Computed values

Task: estimate the r²SCAN + T-matrix and Boltzmann transport result for an interstitial phosphorus atom in monoclinic hafnium dioxide (q = +3, w/o free-carrier scattering, directional avg.) (remark: this method missed its lab check on dopants that give free carriers; the defect's scattering is probably a little low; the host's anharmonic force constants fit less well than usual).
Answer: defect concentration at which κ_latt(300 K) is 10% below its defect-free value 2.8e+19 cm⁻³ and defect concentration at which κ_latt(300 K) is 50% below its defect-free value 4.4e+20 cm⁻³